Calculated properties

Ir1 Mn4 Mo1 (F4̄3m) by r2SCAN => atomic volume 12.8 Å3/atom
Mg2 Np1 Rb3 S6 (C2/m), 237Np Mössbauer spectroscopy by r²SCAN+rVV10 => Np Mössbauer isomer shift with respect to NpAl₂ -21 mm/s
Au1 In5 Y1 (P4/mmm) by r2SCAN => In 5p electron count per atom (filled states) 2.0, band center ε_5p − EF of occupied In states -3.57 eV
As1 Li2 O1 Y1 (P4/mmm) by r2SCAN => electric field gradient Vzz at Li -0.31 ×10²¹ V/m², η of the EFG at Li 0.20, magnitude of CQ(Li) 0.302 MHz, highest pure quadrupole resonance frequency of lithium 0.152 MHz, electric field gradient Vzz at Y -10.3 ×10²¹ V/m², η of the EFG at Y 0.00
NiFe2Br6Cl2 (P-3) by r²SCAN+U+rVV10 => shortest Fe–Cl distance 2.14 Å, shortest Fe–Br distance 2.39 Å, shortest Ni–Br distance 2.56 Å
Fe3 Zn4 (P6₃/m) by r2SCAN => mean Bader effective charge QB of Fe 0.06 e, mean Bader effective charge QB of Zn -0.04 e
Pd2PtBi2 (R-3m) by r2SCAN => calculated band gap Eg 0.00 eV
Cl6 K3 Sc1 (P2₁/c) by r²SCAN+rVV10 => mean Bader effective charge QB of K 0.87 e, mean Bader effective charge QB of Sc 2.02 e, mean Bader effective charge QB of Cl -0.77 e
Mn1 Rh1 Si1 Ti1 (F4̄3m) by r2SCAN => enthalpy of formation -0.72 eV atom⁻¹
As2 Hg1 S4 (C2/m) by r²SCAN+rVV10 => electron m* (∥ b) 0.26 m0, electron mass 11° off the ab-plane normal 0.40 m0, effective mass of electrons at an angle of 11° to the crystallographic a axis 0.94 m0
Ba2 Co1 F6 (C2/m) by r²SCAN+U => electric field gradient Vzz at Ba 5.62 ×10²¹ V/m², η of the EFG at Ba 0.69, magnitude of CQ(Ba) 32.1 MHz, highest pure quadrupole resonance frequency of barium 17.3 MHz, electric field gradient Vzz at Co 11.0 ×10²¹ V/m², η of the EFG at Co 0.01
C2 Cu1 S1 Sc4 (P6̄m2) by r2SCAN => electric field gradient Vzz at S 2.33 ×10²¹ V/m², η of the EFG at S 0.00, magnitude of CQ(S) 3.90 MHz, highest pure quadrupole resonance frequency of sulfur 1.95 MHz
Cr3 Mn1 Na4 Se8 (R3̄m) by r2SCAN => net spin moment 0.81 Bohr magnetons per atom
C₇H₉NO₃ (P2₁2₁2₁) by r²SCAN+rVV10 shifted to the HSE06 gap => direct absorption onset at α = 1 μm⁻¹ 4.03 eV, calculated absorption onset relative to the band gap 0.01 eV, direct absorption onset at α = 10 μm⁻¹ 4.08 eV, α_direct at λ = 589 nm 0.00 per μm, ideal solar conversion efficiency of a 0.5 micron thick PV cell without phonon-assisted absorption 0.0 %
Pd1 Tm1 Zn1 (P6̄2m) by r2SCAN => mean Bader basin volume V_Bader of Tm 15.6 Å³, mean Bader basin volume V_Bader of Pd 23.5 Å³, mean Bader basin volume V_Bader of Zn 17.1 Å³
F6 Ir1 Rb1 (R3̄m) by r2SCAN => enthalpy of formation -2.15 eV atom⁻¹
La2BiSb4 (P-4m2) by r²SCAN+rVV10 => intensity reflection coefficient at 450 nm 49 %, intensity reflection coefficient at 550 nm 42 %, intensity reflection coefficient at 633 nm 46 %, intensity reflection coefficient at 650 nm 46 %
As1 Cl1 Se1 (P3m1) by r²SCAN+rVV10 => me* in the ab plane 0.24 m0, me*[001] 1.1 m0
C3 Cr7 (Pnma) by r2SCAN => product of resistivity and electron mean free path along the least favourable axis 46.4 ×10⁻¹⁶ Ω m²
Cd2 O8 Sn3 (C2/m) by r2SCAN => electron effective mass 0.25 m0
Ba2 Cu1 O6 W1 (C2/m) by r²SCAN shifted to the HSE06 gap => n (λ = 589 nm, E nearly ⊥ bc) 2.08, real part of the refractive index for E ∥ b at 589 nm 2.16, refractive index at 7° from [001] at a wavelength of 589 nm 2.21
Ac1 H1 Sn1 (Cmcm) by HSE06 => calculated band gap Eg 0.00 eV
Cs2NaPuBr5 (Cmc21) by r²SCAN+U => enthalpy of formation -1.93 eV atom⁻¹
C₉H₁₆DyNaO₉ (P1̄) by r²SCAN+rVV10 shifted to the HSE06 gap => refractive index at 16° from [001] at a wavelength of 589 nm 1.55, index of refraction at 41° to the a-axis for a wavelength of 589 nm 1.58, n(589 nm) at 47° from the b axis 1.61
Bi2OF4 (C2/c) by r2SCAN => shear modulus of elasticity 28.8 GPa, Young's modulus of elasticity 73.4 GPa, Poisson's ratio (μ) 0.27, crystallographic density Dx 8.61 g cm⁻³, bulk modulus B 52.7 GPa, universal anisotropy 0.48
As1 C4 Ti6 (Cmcm) by r2SCAN => perceptual lightness L* 74, CIELAB red-green coordinate a* 1, color parameter b* 0.00, chroma in the CIE L*a*b* colour space 1
AgNiScF6 (P-31c) by r²SCAN+U => energy above the ground-state hull 53 meV atom⁻¹, crystallographic density Dx 4.24 g cm⁻³
C₁₄H₂₈N₂O₁₂Zn (P1̄) by r²SCAN+rVV10 => shortest H–O distance 0.98 Å, shortest H–C distance 1.08 Å, shortest C–O distance 1.26 Å, shortest N–C distance 1.34 Å, shortest C–C bond length 1.38 Å, shortest Zn–O distance 2.07 Å
La2Rh3Ga2 (Cmcm) by r2SCAN => perceptual lightness L* 79, CIELAB red-green coordinate a* 2, color parameter b* 2, chroma in the CIE L*a*b* colour space 3
olivine-type Mg₂SiS₄ by r2SCAN => B0 60 GPa
In1 Pd3 Sn4 Sr2 (P4̄m2) by r2SCAN => Pd 4d electron count per atom (filled states) 9.4, band center ε_4d − EF of occupied Pd states -3.15 eV, In 5s electron count per atom (filled states) 1.1, band center ε_5s − EF of occupied In states -6.25 eV, In 5p electron count per atom (filled states) 2.2, band center ε_5p − EF of occupied In states -3.59 eV
Ba1 Ga1 H4 I1 (C2/m) by r²SCAN shifted to the HSE06 gap => index of refraction at 19° to the a-axis for a wavelength of 589 nm 1.96, real part of the refractive index for E ∥ b at 589 nm 1.97, refractive index at 18° from [001] at a wavelength of 589 nm 1.98